Computed values

Calculations on In on the Zn site in zincblende ZnS (space group F-43m) (Δμ_i = 0 for all elements, relative to the elemental phases) with HSE06 (remark: a lower state may be missing; not checked against measurements) yield a midgap formation energy of 0.90 eV, a most stable charge state with the Fermi level at midgap of 1 e, a formation energy at the VBM for charge state +1 of -0.79 eV, a formation energy at the VBM for charge state 0 of 2.41 eV and a formation energy at the VBM for charge state -1 of 5.66 eV.

With rev-vdW-DF2 with HSE06 band edges, we obtain for Ta on Pb's site in rock-salt PbSe (space group Fm-3m) (with the pure elements as reservoirs) (remark: not checked against measurements) a midgap formation energy of 0.22 eV and a most stable charge state with the Fermi level at midgap of 3 e.